Calculated properties

r2SCAN run on SrCuZn [P6̄m2, no. 187] finished: Cu 3d electron count per atom (filled states) = 9.9, normalized first moment of the occupied Cu 3d projected density of states about E_F = -2.99 eV, Zn 3d electron count per atom (filled states) = 10, normalized first moment of the occupied Zn 3d projected density of states about E_F = -7.45 eV
r2SCAN run on Na2MgZn2Se4 [C2/m] finished: cell volume per atom = 22.7 A^3/atom
r2SCAN run on V₃CrMn₄ [P4/mmm, no. 123] finished: absorptive part ε_2 of the interband dielectric function averaged from 800 to 2500 nm = 18
r2SCAN run on La₃YN₄ [P2/c, no. 13] finished: energy separation ΔE to the next valence band = 0.00 eV